Calculated properties

r2SCAN+D3(BJ) predicts that ordered Ga0.8Al0.2As (0 1 0) in Cm, #8 (4.0 Å thick layer) (remark: doubtful: it includes the strain energy of another functional's geometry) has a surface energy per unit area of 0.7 J/m2.

PET-OMAD-S (machine-learned potential) predicts that Pt2Pd5 (0 0 1) in C2/m, #12 (6.1 Å thick layer) has a surface energy per unit area of 1.9 J/m2.